First-principles data

With SevenNet-l3i5 (machine-learned potential), we obtain for a substitutional sodium impurity at the rubidium site (8-fold site) in Rb$_{3}$MgH$_{5}$ in I4/mcm, No. 140 (1 out of 12) an energy of substitution of 0.30 eV.
With hybrid DFT (HSE06), we obtain for ScPdNiGa in F$\bar{4}$3m, No. 216 (remark: doubtful: it includes the strain energy of another functional's geometry) an E$_{form}$ of -0.80 eV atom⁻¹.
With DFT (PBEsol), we obtain for the (11$\bar{2}$0) surface plane of Ti$_{10}$Sn$_{7}$ in P$\bar{3}$1m, No. 162 (8.1 Å thick film) a surface energy γ of 1.76 J/m^2.
Calculations on CuBiSF$_{2}$ in Cmcm, No. 63 with HLE16 yield a computed electronic band gap of 2.61 eV.
With vdW-DF-cx, we obtain for Rb$_{4}$ZnCdPbSn in Cm, No. 8 a cell volume per atom of 38.6 Å³/atom.
Calculations on the (110) surface plane of Ti$_{5}$In$_{4}$ in I4/mmm, No. 139 (21.4 Å thick film) with DFT (PBEsol) yield a surface energy γ of 1.73 J/m^2.
Calculations on the (001) surface of InSnI3 in C2/m (11.6 Å film) with r²SCAN-L yield a computed electronic band gap of 1.94 eV.
With DFT (r2SCAN), we obtain for CaMg$_{2}$V$_{2}$O$_{8}$ in R3m, No. 160 (remark: doubtful) a harmonic average of the effective mass of holes over crystal directions of 1.867 m_e.
Calculations on the (11$\bar{2}$0) surface plane of LaTlSeTe in R3m, No. 160 (4.5 Å thick film) with GW (G₀W₀@r²SCAN) yield a computed electronic band gap of 4.28 eV.
Calculations on a neutral lithium vacancy defect (site 2 of 3) in Li$_{3}$VOF$_{5}$ in P1, No. 1 (30-atom supercell, elemental reference states) with hybrid DFT (HSE06) (remark: doubtful: it includes the strain energy of another functional's geometry) yield a ΔE$_{f}$ of 5.18 eV.
Calculations on BaB$_{2}$SiSe$_{6}$ in P1, No. 1 with DFT (r2SCAN) yield a cell parameter a of 6.140 Å, a b lattice parameter of 6.245 Å and a lattice parameter c of 6.326 Å.
Calculations on Ag$_{2}$Ga$_{2}$SSe$_{3}$ in P1, No. 1 with DFT (r2SCAN) yield an E$_{form}$ of -0.42 eV atom⁻¹.
With TPSS, we obtain for HfScAs in Pmm2, No. 25 a computed electronic band gap of 0.00 eV.
With HSE06+D3(BJ), we obtain for a nanosheet of W$_{2}$Mo$_{3}$S$_{2}$Se$_{8}$ in Cm, No. 8 (1 layer thick) a computed lowest direct bandgap of 1.965 eV and a harmonic average of the effective mass of holes over crystal directions of 0.467 m_e.
With r²SCAN+rVV10, we obtain for SnGeSe$_{3}$ in P2$_{1}$/c, No. 14 a computed electronic band gap of 1.05 eV.
Calculations on a substitutional nickel impurity at the platinum site in Ir$_{2}$Pt in P$\bar{3}$m1, No. 164 (1 out of 9) with vdW-DF2 (remark: doubtful: it includes the strain energy of another functional's geometry) yield an energy of substitution of -0.31 eV.
Calculations on the (110) surface of MnPtCuAl in F-43m (4.2 Å film) with PBEsol+SOC yield a highest spin magnetic moment among all atomic sites of 3.904 μB and a highest atom-resolved orbital moment m$_{L}$ in absolute value of 0.033 μB.
With hybrid DFT (HSE06), we obtain for a neutral indium vacancy defect in Sc$_{2}$InAlN$_{4}$ in P4/mmm, No. 123 (32-atom supercell, elemental reference states) (remark: doubtful: it includes the strain energy of another functional's geometry) a ΔE$_{f}$ of 5.37 eV.
With DFT (r2SCAN), we obtain for a neutral oxygen vacancy defect in BaRuPtO$_{6}$ in P312, No. 149 (27 atoms per supercell) a density of states within about 0.4 eV of the Fermi energy of 0.251 states/eV per atom, a degree of spin polarisation around E$_{F}$ of 69.45 %, a cell spin magnetic moment of 6 μB and a highest spin magnetic moment among all atomic sites of 1.451 μB.
Calculations on the (110) surface of CaYPt2 in P4/mmm (12.2 Å film) with DFT (r2SCAN) yield an average nearest-neighbor distance ⟨d$_{NN}$⟩ of 2.902 Å, a film thickness t from the outermost nuclear positions of 9.977 Å and a min. internuclear distance of 2.802 Å.
With DFT (r2SCAN), we obtain for Sr4Li4Cu3AgO8 in Pm an E$_{form}$ of -1.86 eV atom⁻¹.
Calculations on a neutral Ru vacancy in RuPtGa2 in P4/mmm (32-atom cell) with DFT (r2SCAN) (remark: doubtful: the result may have an error that comes from the set-up or the analysis) yield an average outward displacement of the defect's nearest neighbors of -0.040 Å.
Calculations on SrCaAl$_{4}$Po$_{8}$ in P422, No. 89 with DFT (PBEsol) yield a polycrystalline longitudinal sound velocity of 2.732 km s⁻¹, an aggregate shear-wave velocity V$_{S}$ of 1.531 km s⁻¹ and a Debye temperature (elastic) of 156.7 K.
With DFT (r2SCAN), we obtain for a nanosheet of Mo$_{5}$Se$_{8}$Te$_{2}$ an EA of 3.98 eV.
With SG4, we obtain for Ba2PtAuAl4 in Amm2 a density of states within about 0.2 eV of the Fermi energy of 0.534 states/eV per atom.
With DFT (r2SCAN), we obtain for Zn4Ga6AlIn5 in C2/m a density of states within about 0.4 eV of the Fermi energy of 0.357 states/eV per atom.
Calculations on neutral interstitial hydrogen in RbLiPdF$_{6}$ in P312, No. 149 (27 atoms per supercell) with hybrid DFT (HSE06) yield a computed max. energy gap near E$_{F}$ of 3.049 eV, a computed energy gap between occupied and unoccupied states of 3.049 eV, a cell spin magnetic moment of 1 μB and a highest spin magnetic moment among all atomic sites of 0.645 μB.
Calculations on Cs2Fe2IBr5 in Cm with DFT (PBEsol) yield an aggregate shear-wave velocity V$_{S}$ of 1.034 km s⁻¹ and a Debye temperature (elastic) of 104.9 K.
With DFT (r2SCAN), we obtain for a substitutional hafnium impurity at the titanium site (site 1 of 2) in D024 TiPd$_{3}$ (1 out of 12) an energy of substitution of -0.77 eV.
Calculations on a substitutional germanium impurity at the bismuth site (site 1 of 2) in SiBi$_{4}$Se$_{7}$ in P$\bar{3}$m1, No. 164 (1 out of 12) with rVV10 (remark: doubtful) yield a computed max. energy gap near E$_{F}$ of 0.289 eV.
With r²SCAN+rVV10, we obtain for the (101) surface plane of AgCuGa$_{4}$ in P4/mmm, No. 123 (3.4 Å thick film) (remark: doubtful: it includes the strain energy of another functional's geometry) a surface energy γ of 0.85 J/m^2.
With SCAN, we obtain for In3AlP2Sb2 in P1 a computed energy gap between occupied and unoccupied states of 0.155 eV.